First-principles data

According to r²SCAN, TiNbN₂ (P4/mmm) has an energy of formation of -1.52 eV per atom.
According to r2SCAN+rVV10, SrZnBiH (P4/nmm) has a density of 6.86 g/cm³, an energy above competing phases of 82 meV/atom, a cohesive energy of 2.68 eV/atom and a states at Fermi level of 0.03 per eV per atom.
At the r²SCAN level, ScZr₂N₃ (P3̄m1) shows an energy of formation of -2.04 eV per atom.
At the the Bethe-Salpeter equation for an X-ray absorption spectrum (on r2SCAN's bands) level, HoAsO4 (I41/amd) shows a cross-section at the first peak of the O K edge by the Bethe-Salpeter equation of 2.24 Mb.
According to r2SCAN, with independent particles, MgFeAl5 (P4/mmm) has a film's extinction coefficient k at 193 nm of 2.27 and a film's refractive index n at 193 nm of 0.54.
At the isotropic Eliashberg theory in r2SCAN level, Ni₃Sn₄ (C2/m) shows a superconducting temperature by isotropic Eliashberg theory in r2SCAN of 0.0 K.
At the HSE level, CdIrF6 (R-3) shows a calculated band gap of 2.08 eV.
According to HSE, Tl2GeS3 (P-1) has a volume of 29.4 Å³ per atom.
At the PBEsol, harmonic level, Tb₃Co₇Be₂ (R3̄m) shows a lowest optical phonon at Γ (negative if imaginary) by PBEsol of 76 cm⁻¹, a highest phonon at Γ without the LO shift by PBEsol of 550 cm⁻¹, a lowest phonon among the waves that double the cell (negative if imaginary) by PBEsol of 45 cm⁻¹, a most imaginary phonon (negative, or 0 if there is none) by PBEsol of 0 cm⁻¹, a top of the phonon spectrum by PBEsol of 550 cm⁻¹ and a mean phonon frequency by PBEsol of 207 cm⁻¹.
At the r2SCAN, from the optical spectrum level, ThAu₂Si₂ (I4/mmm) shows a plasma energy of the free electrons of 4.26 eV.
According to HSE, Ba₃(AsO₄)₂ (barium orthoarsenate) (R3̄m) has a lattice thermal conductivity in its best direction at 300 K by the Boltzmann equation in HSE06 of 1.16 W/(m K).
According to r²SCAN, beta-aluminium titanate (Cmcm) has a lattice thermal conductivity in its best direction at 300 K by the Boltzmann equation in r2SCAN of 13.25 W/(m K).
According to Boltzmann equation in r2SCAN, LaGe (lanthanum monogermanide) (Cmcm) (temperature: 300) (remark: without scattering by electrons or spins; metallic, and in good metals electrons carry most of the heat; the lattice part leaves out scattering by electrons, so may be too high) has a mean lattice thermal conductivity in r2SCAN at 300 K of 5.59 W/(m K), a lattice thermal conductivity in its worst direction at 300 K by the Boltzmann equation in r2SCAN of 3.96 W/(m K) and a ratio of the best direction's lattice thermal conductivity to the worst's at 300 K by the Boltzmann equation in r2SCAN of 1.71.
At the r²SCAN level, LiScSi₂ (Pnma) shows a bulk modulus of 73 GPa.
According to r2SCAN+rVV10, BeAl₂SiN₄ (I4̄2m) has a lattice thermal conductivity in its best direction at 300 K by the Boltzmann equation in r2SCAN of 128.43 W/(m K).
According to HSE, MgGeAs2 (I-42d) has a lattice thermal conductivity along a at 300 K by the Boltzmann equation in HSE06 of 15.05 W/(m K), a lattice thermal conductivity along b at 300 K by the Boltzmann equation in HSE06 of 15.05 W/(m K), a lattice thermal conductivity along c at 300 K by the Boltzmann equation in HSE06 of 17.13 W/(m K), a free path beyond which half of the heat is carried at 300 K by the Boltzmann equation in HSE06 of 177.8 nm, a mean lattice thermal conductivity with one isotope of each element at 300 K by the Boltzmann equation in HSE06 of 16.11 W/(m K) and a share of the heat-carrying phonons' scattering that is by four-phonon collisions at 300 K by the Boltzmann equation in HSE06 of 10.0 %.